Computed values

At the HSE06 level, the F-C pair (F<sub>O</sub>–C<sub>O</sub>) in monoclinic hafnium oxide [P2<sub>1</sub>/c] (charge +2, spin 1/2, on the O site with 3 Hf at a mean 2.08 Å and the O site with 3 Hf at a mean 2.08 Å, about C1 symmetry, nucleus: Hf with 7 O at 2.03 to 2.23 Å, 3.14 Å from the atom with the most spin) (remark: the isotropic part lacks core polarization) shows an isotropic hyperfine coupling constant of ¹⁷⁷Hf of 28.1 MHz and a dipolar ¹⁷⁷Hf hyperfine coupling constant T (A∥ = a<sub>iso</sub> + 2T) of 1.97 MHz. At the PBEsol level, Pca21-phase Hf<sub>0.5</sub>Zr<sub>0.5</sub>O<sub>2</sub> doped with 12.5% La and 6.25% Ti (cation-site basis) and containing 3.12% compensating O vacancies (O-site basis) (0 GPa, Hf<sub>13</sub>Zr<sub>13</sub>La<sub>4</sub>Ti<sub>2</sub>O<sub>62</sub> quasirandom supercell, single configuration) (remark: not checked against measurements) shows an a lattice parameter of 5.262 angstrom, a b lattice parameter of 5.122 angstrom and a unit-cell dimension along the c axis of 5.137 angstrom. According to r2SCAN+rVV10//rev-vdW-DF2, cyclo[C(CH(CH<sub>2</sub>)(CH<sub>3</sub>))CHCC(CH<sub>3</sub>)(O)CHCH]* + O* → cyclo[C(CH(CH<sub>2</sub>)<sub>2</sub>)CHCC(CH<sub>3</sub>)(O)CHCH]* + OH* on Ru(10-15) (remark: not checked against measurements) has an energy of reaction with all species adsorbed separately of 0.38 eV. According to r2SCAN, Tc on In's site in bixbyite In2O3 [Ia-3] (in its lowest form at each charge) (remark: the supercell may bias an open shell's anisotropy; not checked against measurements) has a biaxial strain coefficient of the formation energy ((001) plane, tensile strain positive) in charge state +1, Fermi energy at the valence-band maximum of 48 meV/%, a dE_f/dε for uniaxial stress ∥ [110] (ε > 0 in tension, q = +1, E<sub>F</sub> = E<sub>VBM</sub>, min. over orientations) of 12 meV/% and a strain coefficient of the formation energy (tension positive) for uniaxial loading along [110] with free lateral relaxation, most positive over orientations, charge +1, Fermi level at E<sub>V</sub> of 21 meV/%. At the PBE0-D3(BJ) level, gaseous BBr3(NMe3) shows a total dipole moment of 6.59 D, a highest occupied molecular orbital (HOMO) energy of -7.20 eV, a calculated ε<sub>LUMO</sub> − ε<sub>HOMO</sub> of 6.66 eV, a zero point energy of 345.4 kJ/mol, a S°(298 K) of 426 J/(mol K) and a harmonic wavenumber of the strongest infrared band of 711 1/cm. According to HSE06 ΔSCF on r2SCAN+rVV10 geometries, a Cl atom (in BCl2; bonded to B; one of 2 alike) of reacted BCl3 (split into BCl2 (on Si) and Cl (on Si)) on bare Si(100) p(2×2) surface with tilted dimers (adsorbed at a surface density of 0.85 × 10¹⁴ per cm²) (remark: not checked against measurements; other products may be lower) has a Cl 2p3/2 BE shift (reference: Cl attached to B in BCl<sub>3</sub> vapor) of -1.85 eV. At the HSE06 on r2SCAN geometries level, an In atom (bonded to 5 O; 3.85 Å from the defect) at interstitial H (charge -1; as H on metal; nearest metals Ga at 1.6 Å, Ga at 2.0 Å, Ga at 2.8 Å, In at 3.2 Å and In at 3.2 Å) in amorphous In-Ga mixed oxide with a molar In-to-Ga ratio of 1:1 (remark: such values missed their lab check, which had only other elements; a learned potential made the glass; usually not the lowest form at this charge) shows a QCC C_Q for In-115 of 351 MHz. At the r2SCAN+rVV10 level, a surface Ir atom (bonded to 9 Ir, and to S of the adsorbate; 0.3 Å above the adsorbate-free surface's top heavy atom) beside reacted SF6 (split into F3S (on Ir) and 3 × F (on Ir)) on Ir(111) (clean surface) (adsorbed at a surface density of 0.98 × 10¹⁴ per cm²) (remark: other products may be lower) shows a minimum bond distance r<sub>min</sub>(Ir–Ir) of 2.75 angstrom, a maximum bond distance r<sub>max</sub>(Ir–Ir) of 2.86 angstrom and an Ir–S(ads) bond length of 2.05 angstrom. According to PW6B95-D3(BJ)//ωB97X-D3(BJ), the reactant complex of the gas-phase reaction Mo(MeCp)(CO)(NO) + cyclo[NHSiH2NHSiH2] → MoH(cyclo[NSiH2NHSiH2])(MeCp)(CO)(NO) (singlet; second reactant: a molecular model of a silazane ring of two Si; surface modeled: silicon nitride) (remark: not checked against measurements; a structure keeps a stray imaginary mode) has a ΔH_298 with respect to the isolated reactants of -163.4 kJ/mol. According to ωB97M-V//r2SCAN+rVV10 with a CCSD(T) cluster correction, the etch step (*O)3Si(OH) + HF(g) → (*O)3SiF + H2O(g) (HF replacing OH, with a neighbouring group of the surface as the proton's relay) on α-cristobalite SiO2(101) with 4.9 single silanols per nm² (1.63 nm² cell) (remark: not checked against measurements) has an initial-state adsorption energy E<sub>ads</sub> (negative values indicate binding) of -0.61 eV, an E<sub>rxn</sub>, isolated reactants to isolated products of -0.24 eV, an E(adsorbed products) − E(separated reactants) of -0.49 eV and an E<sub>des</sub>(product) of 0.24 eV. At the one-shot HSE06 on r2SCAN+rVV10 orbitals and geometries level, an unsupported (001) thin film of brookite-phase TiO<sub>2</sub> with 6 cation layers (indexing cell: 9.2 × 5.4 × 5.1 Å, in-plane lattice: relaxed, reference area: as cut, surfaces: bare) (remark: not checked against measurements; these methods wrongly put other TiO2 phases below rutile) shows an excess energy over the rutile-type (P42/mnm) bulk crystal of 199.5 meV per cation and an energy of the parent bulk crystal relative to bulk rutile (P42/mnm) of -42.7 meV per cation. At the r2SCAN level, one additional B atom incorporated in an amorphous MoN matrix (in one cell, at the highest saddle of the easiest endless path, with nearby atoms N 1.43, N 1.45, Mo 2.09, Mo 2.31, Mo 2.40, Mo 2.45, Mo 2.61 Å away) (remark: a learned potential made the glass) shows an imaginary vibrational frequency of B in the fixed host (lowest of three modes) of 267 cm⁻¹, a middle of the three B normal-mode frequencies in a rigid host of 669 1/cm and a highest of the three local vibrational mode (LVM) frequencies of B in the frozen host of 1100 1/cm.